First-principles data

one adsorbed rhodium atom on the (110) surface of Rh was studied in DFT (PBEsol) (remark: functionals disagree on its spin), where its distance to the nearest Rh atom (at the easiest hop's saddle) equals 2.38 Å, its height above the clean surface's outermost atom (at the easiest hop's saddle) equals 1.18 Å, its Bader charge (at the easiest hop's saddle) equals -0.03 e and its magnitude of its Hirshfeld spin moment (at the easiest hop's saddle) equals 0.00 μB.